First-principles data

## ThB12 (thorium dodecaboride) (space group #225)
r2SCAN results
density: 5.48 g/cm³
energy above competing phases: 27 meV/atom
cohesive energy: 6.43 eV/atom
states at Fermi level: 0.12 per eV per atom

## MnFe2Co3 (space group #123)
r2SCAN results
density: 8.25 g/cm³
energy above competing phases: 2 meV/atom
cohesive energy: 4.68 eV/atom
states at Fermi level: 0.15 per eV per atom